monoclinic NiCo4 (100) surface [C2/m], 3.5 Å film
functional: GGA-PBEsol
work function: 4.64 eV

triclinic GeCr2VSe4S2 [P1]
functional: MACE-MPA-0 (machine-learned potential)
volume: 20.0 Å³ per atom

hexagonal Al5GaSrBa4 [P-6m2], neutral Al vacancy defect (VAl) (6-fold site), 33-atom cell
functional: BEEF-vdW
density of states within about 0.4 eV of the Fermi level: 0.700 states/eV per atom

AgNbSe3 [Cmcm]
functional: GGA-PBEsol
elastic Debye temperature: 257.1 K

tetragonal SnMnNa2Se4 [I-4], neutral Na vacancy defect (VNa) (site 1 of 2), 32-atom cell
functional: DD-r2SCANH
computed widest gap near the Fermi level: 1.849 eV
computed gap between filled and empty levels: 0.472 eV
net spin moment of the cell: 1 μB
largest spin moment on one atom: 4.547 μB

Ba2PdCuAl6 [R-3m]
functional: TPSS
density of states within about 0.4 eV of the Fermi level: 0.307 states/eV per atom

trigonal TiCdInCl6 [P312]
functional: r2SCAN meta-GGA
energy of formation: -1.52 eV per atom

monoclinic Ga5Zn2Ag4 (110) surface [C2/m], 8.7 Å film
functional: r2SCAN meta-GGA
computed band gap: 0.00 eV

Sr2ZrSnO6 [P21/c], (010) surface, 5.8 Å film
functional: HISS
electron affinity: 1.59 eV

tetragonal InTlNi6Y4Ge8 [I-42m]
functional: SG4
density of states within about 0.4 eV of the Fermi level: 0.386 states/eV per atom

TiTaAlN [P-6m2], (11-20) surface, 6.0 Å film
functional: HSE06 hybrid DFT
computed band gap: 0.00 eV

triclinic Sn2Pb3MgTe6 [P-1], neutral Te vacancy defect (VTe) (next to 2 Mg, 3 Pb and 1 Sn), 36-atom cell, from the pure elements
functional: HSE06 hybrid DFT
remark: doubtful: it includes the strain energy of another functional's geometry
defect formation energy: 2.21 eV

stannite SnFeCu2S4 (100) surface, 8.1 Å film
functional: HSE06 hybrid DFT
remark: not the ground state; doubtful
electron affinity: 5.57 eV

monoclinic Mo3NbS3Se5 [Cm], neutral S vacancy defect (VS) (next to 3 Mo), 24-atom cell
functional: r2SCAN meta-GGA
density of states within about 0.4 eV of the Fermi level: 0.354 states/eV per atom

orthorhombic Al2SSe2 (110) surface [Imm2], 10.8 Å film
functional: HISS
computed smallest direct gap: 3.702 eV

hexagonal Zn2IrSr (10-10) surface [P63/mmc], 3.7 Å film
functional: GGA-PBEsol
remark: doubtful
density of states within about 0.2 eV of the Fermi level: 0.322 states/eV per atom